crystal	space group	system	method	remark	result
BaSr2MgSi2O8	P-3m1	(01-11) surface	band alignment in G0W0 (on r²SCAN's bands)	about 2.4 eV more on a face of like energy	E_vac − E_VBM (G0W0, lowest-energy surface) 5.79 eV; E_vac − E_CBM (G_0W_0) -2.14 eV
Ag2CdSiSe2S2	Pc	-	HSE06 hybrid DFT	-	ΔEf -0.52 eV/atom
monoclinic Cd2Ge2AsP3	C2	Al_i center	the study of a defect in HSE06 (with r²SCAN's lattice and size correction)	-	EC − ED (HSE06) 0.25 eV; HSE06 defect acceptor level above the VBM 1.26 eV; ionisation energy of the defect's deepest level with respect to the nearer band edge (HSE06) 0.63 eV
monoclinic FeTh3I3 (001) surface	P21/m	-	r2SCAN meta-GGA	on (001), next to Th	r2SCAN H2(g) dissociative chemisorption barrier 0.143 eV; DFT-r2SCAN energy of side-by-side H2 dissociation products -0.77 eV; transition-state (TS) energy for H2 splitting at the r2SCAN level 0.14 eV
tetragonal Fe4CoSi	P4/mmm	-	r2SCAN meta-GGA	-	ΔEf -0.16 eV/atom
tetragonal CdAs2	I4122	-	the study of doping limits (r²SCAN, against HSE06's band edges)	-	depth of the n-type pinning level below the bottom of the conduction band -0.44 eV; Fermi-level limit for hole doping, measured upward from the top of the valence band 0.03 eV
triclinic AgBi2F12	P-1	-	r²SCAN+D4	-	density 5.70 g/cc; E_hull (compound itself excluded from the hull) -15 meV/atom
orthorhombic Cr2B3	Cmcm	-	GGA-PBEsol	-	bulk modulus 316 GPa
tetragonal TcFe5Al4	P4/mmm	-	r2SCAN meta-GGA	-	V/N 12.7 Å³ per atom
tetragonal Fe3Ni4	I4/mmm	-	r2SCAN meta-GGA	-	net magnetic moment μ 1.63 μB per atom
orthorhombic NaV3O7	Pnma	-	r²SCAN+U	-	density 3.46 g/cc; E_hull (compound itself excluded from the hull) 36 meV/atom
orthorhombic HfV3C	Pnma	-	r2SCAN meta-GGA	-	ΔEf -0.34 eV/atom
Cs2CaF4	I4/mmm	-	r²SCAN+rVV10	-	density 4.33 g/cc; E_hull (compound itself excluded from the hull) -1 meV/atom; cohesive energy of the solid 4.59 eV/atom
monoclinic Cu11In9	P2/m	-	r2SCAN meta-GGA	-	bulk modulus 99 GPa
orthorhombic Nb7B6C3	Cmmm	-	r2SCAN meta-GGA	-	net magnetic moment μ 0.00 μB per atom
Mg3CdTe4	P-43m	(210) surface	r2SCAN meta-GGA	-	γ_surf 0.43 J/m²